Calculated properties

At the transition-state theory on rev-vdW-DF2//r2SCAN+rVV10 level, the reaction O-H* + WF6 → O-WF5* + HF (first ligand exchange) on dried amorphous SiO2, with strained, exposed Si and 1.4 free OH per nm² (A_cell = 1.45 nm²) (remark: r2SCAN+rVV10 missed its lab check on barriers; one patch of a glass that a learned potential made) shows a log_10 r for barrier crossing from the gas phase (r in s⁻¹ per unoccupied site, p = 1 Torr, T = 100 °C) of -4.7, a log_10 r for barrier crossing from the gas phase (r in s⁻¹ per unoccupied site, p = 1 Torr, T = 200 °C) of -3.6, a log_10 r for barrier crossing from the gas phase (r in s⁻¹ per unoccupied site, p = 1 Torr, T = 300 °C) of -2.8 and a log_10 r for barrier crossing from the gas phase (r in s⁻¹ per unoccupied site, p = 1 Torr, T = 400 °C) of -2.2.
At the r2SCAN+rVV10 level, a free-standing (010) film of 5 cation layers cut from monoclinic (P21/c) HfO2 (bare) (remark: not checked against measurements; the k-mesh can miss a band edge) shows an electron affinity (EA) based on the bulk conduction band edge, averaged over the top and bottom surfaces of 3.68 eV.